Simulation summary

compound; space group; case; method; remark; result
Ne–Sn pair (neutral atoms, isolated); -; lowest electronic state found, classical scattering by the repulsive part of the potential, by centre-of-mass energy; scalar-relativistic ωB97M-V; not checked against measurements; "momentum-transfer cross section (at 100 eV) 3.46 Å²; momentum-transfer cross section (at 300 eV) 2.07 Å²; momentum-transfer cross section (at 1000 eV) 1.01 Å²; momentum-transfer cross section (at 3000 eV) 0.472 Å²"
gaseous PtI3; -; name: platinum triiodide; ωB97M-V//ωB97X-D3(BJ); "not checked against measurements; includes a large, rough spin-orbit shift; probably a little low, as the bonds to iodine come out too short"; anion vertical detachment energy 4.04 eV
an adlayer of CH3C on Si/Ti-terminated Ti5Si3(0001); -; 1.44 nm² cell; rev-vdW-DF2; "not checked against measurements; at best metastable in rev-vdW-DF2; a forced packing, past saturation; the program warned about an electronic state"; mean formation energy per adsorbate (9.7 per nm², against CH4(g) and H2(g)) 2.00 eV
CaSi; Cmcm, No. 63; 0.2 at.% excess Ca; RPBE + transition-state theory with r2SCAN vibrations; "the same calculation in r2SCAN missed its lab check on diffusion in compounds; a lower path may exist"; "Arrhenius activation energy at 300 °C of the net-transport (not tracer) diffusivity of Ca (along a) 2.20 eV; log10 of the net-transport (not tracer) diffusivity of Ca in cm²/s at 100 °C (along a) -37.0; log10 of the net-transport (not tracer) diffusivity of Ca in cm²/s at 300 °C (along a) -26.5; log10 of the net-transport (not tracer) diffusivity of Ca in cm²/s at 400 °C (along a) -23.6"
coherently strained Rh on V(100); -; 1 monolayer; r2SCAN+rVV10; the slab's magnetism may be an artefact; "work function 4.34 eV; shortest distance from the first layer to substrate V 2.47 Å; Bader charge per atom of the first layer -0.86 e; magnitude of the top layer's Hirshfeld spin moment per atom 0.00 μB; top layer's d-band centre relative to the Fermi level -2.12 eV"
antipolar orthorhombic Pbca HfO2 with a titanium cation fraction of 9.38%; -; stress-free, one quasi-random Hf29Ti3O64 cell; DFT-r2SCAN; not checked against measurements; energy relative to the polar Pca21 phase -9.1 meV per formula unit
a free-standing (010) film of 6 cation layers cut from polar orthorhombic (Pca21) ZrO2; -; polar axis c, at -1.5% biaxial strain, bare; r2SCAN+rVV10; not checked against measurements; "polar displacement in the film's middle as a share of the bulk's (along the bulk's direction) 106 %; polar displacement of the cations relative to the anions in the film's middle (in-plane magnitude) 0.324 Å; polar displacement of the cations relative to the anions in the film's middle (out-of-plane magnitude) 0.000 Å"
aqueous H2O2 oxidation, with NH3 participating, of the Ge–Si bond in a cluster mimicking SiGe (Ge(SiH3)(OH)2-SiH3); -; 3 further explicit waters, etchant at 1 mol/L, its parts already together, multistep oxidation; ωB97M-V/C-PCM//B3LYP-D4; this method missed its lab check; "Gibbs energy of the reactant complex relative to the separated reactants (25 °C) 18.5 kJ/mol; Gibbs energy of the first transition state relative to the separated reactants (Si-O forms and H transfer, 25 °C) 44.5 kJ/mol; Gibbs energy of the first intermediate relative to the separated reactants (with the bond whole, 25 °C) 21.0 kJ/mol; Gibbs energy of the second transition state relative to the separated reactants (Ge-Si breaks, 25 °C) 45.4 kJ/mol; Gibbs energy of the second intermediate relative to the separated reactants (with the bond broken and nothing in its place, 25 °C) 8.1 kJ/mol; Gibbs energy of the third transition state relative to the separated reactants (Ge-O forms, Si-O forms and O-O breaks, 25 °C) 66.7 kJ/mol"
an adlayer of CH2CHCH2 on Si-terminated IrSi(011) (axes b < a < c); -; 1.57 nm² cell; r2SCAN+rVV10//rev-vdW-DF2; not checked against measurements; "mean formation energy per adsorbate (0.6 per nm², against CH4(g) and H2(g)) 1.91 eV; mean formation energy per adsorbate (7.6 per nm², against CH4(g) and H2(g)) 3.28 eV"
α-cristobalite SiO2(101) surface with 4.9 single silanol groups per nm²; -; "surface O atom (bonded to Si, and to Al of the adsorbate; 0.3 Å below the adsorbate-free surface's top heavy atom) beside the adsorbed product of the step O-SiMe3* + AlMe3 → O-AlMe2* + SiMe4 (earlier: SiMe3(NMe2) binds at O-H and loses NMe2 as HNMe2), coverage 0.61 per nm²"; HSE06 ΔSCF on r2SCAN+rVV10 geometries; "its lab check passed, but had no case like this; the product may have lower forms"; "core-level O 1s binding energy (from the vacuum level of the adsorbate-free surface, calibrated to one measured line) 536.58 eV; core-level O 1s binding-energy shift (relative to the substrate's own line) -1.37 eV"
a-In–Ga–Zn–O with cation ratio In:Ga:Zn = 1:3:6; -; "O atom (bonded to 1 Ga and 3 Zn; 3.11 Å from the defect) at an O vacancy holding one H (charge -1; as H on metal; the missing O was bonded to 2 Ga and 2 Zn; nearest metals Ga at 1.3 Å, Zn at 1.8 Å, Zn at 2.0 Å, Zn at 3.1 Å and Ga at 3.6 Å)"; DFT-r2SCAN; "such values missed their lab check; a learned potential made the glass; metals trap two of the electrons, and in HSE06 such forms are almost never as stable as charge +1; includes a lasting rearrangement of the glass"; "quadrupole coupling C_Q of ¹⁷O 2.32 MHz; field-gradient asymmetry η 0.76"
H-covered GaN(0001); -; neutral Ge atom on Ga's site, H on three top atoms in four, 1.05 nm² cell; r2SCAN+rVV10; "the polar slab has an unscreened field; the reference has a trapped carrier, so it depends on that one's depth"; "mean length of the Ge atom's bonds to the host (in the top atomic layer (a covered site)) 1.89 Å; mean length of the Ge atom's bonds to the host (in the top atomic layer (a threefold site)) 1.91 Å; mean length of the Ge atom's bonds to the host (in the third atomic layer) 1.88 Å; mean length of the Ge atom's bonds to the host (in the fifth atomic layer) 1.88 Å"
non-crystalline InGaZnO4 carrying 6.9 OH per nm² of surface; -; "surface O atom (bonded to H, Zn and Ga; 0.5 Å below the adsorbate-free surface's top heavy atom) beside reacted hexafluoroacetylacetone (enol) (split into C5HF6O2 (on Ga) and H (on O)), coverage 0.86 per nm²"; PBEsol ΔSCF on r2SCAN+rVV10 geometries; "its lab check passed, but had no case like this; one small patch, and a learned potential made the glass; the surface is metastable, as it has a lower form; other products may be lower"; "core-level O 1s binding energy (from the vacuum level of the adsorbate-free surface, calibrated to one measured line) 536.86 eV; core-level O 1s binding-energy shift (relative to the substrate's own line) 2.21 eV"
first transition state in the aqueous cleavage of the Si-O bond of Si(CH3)(OH)2-OSiH3 (a cluster model of a low-k organosilicate) by H2F3⁻; -; "3 further explicit waters, etchant at 1 mol/L, associative path; at this point: Si-F forms and H transfer"; ωB97M-V/SMD//B3LYP-D4; -; "Si-O Wiberg bond order (bond to the leaving group) 0.71; intrinsic atomic orbital charge on the central Si 1.81 e; intrinsic atomic orbital charge on the leaving O -1.01 e; Si-F Wiberg bond order (forming bond) 0.23"
amorphous In-Ga-Zn oxide (In:Ga:Zn = 4:2:3); -; "O atom (bonded to 1 In, 2 Ga and 1 Zn; 2.98 Å from the defect) at an O vacancy (charge 0; the missing O was bonded to 2 In and 1 Ga; nearest metals Ga at 1.6 Å, In at 1.8 Å, In at 1.9 Å, In at 3.1 Å and Ga at 3.3 Å)"; DFT-r2SCAN; "such values missed their lab check; a learned potential made the glass"; "quadrupole coupling C_Q of ¹⁷O -3.45 MHz; field-gradient asymmetry η 0.86"
gas-phase dissociative electron attachment e⁻ + GaMe3(AsH3) → GaMe3⁻ + AsH3; -; -; r2SCAN-D4//ωB97X-D3(BJ); not checked against measurements; thermochemical threshold energy at 0 K 0.29 eV